DFT results

## clean Mo(110) surface versus an a-SiO2 surface with 4.1 OH groups per nm², initial uptake of MoCl5 after the inhibitor pinacolborane (100 Pa; a layer with a one-molecule gap in each cell wherever it stays), precursor pressure of 10 Pa
transition-state theory on optB88-vdW//r²SCAN+rVV10 (no better than guessing on published processes) results
remark: r2SCAN+rVV10 missed its lab check on sticking probabilities; first steps on ideal surfaces, not a film's selectivity; one patch of a glass that a learned potential made; the slab has a lower form; this approach missed its lab check on selectivity; uptake on Mo(110) is rough; uptake on SiO2 is rough
log10 of the uptake rate on Mo(110) over that on SiO2 (250 °C): 0.0
log10 of the uptake rate on Mo(110) over that on SiO2 (400 °C): 0.4
log10 of the uptake rate on Mo(110) over that on SiO2 (550 °C): 1.0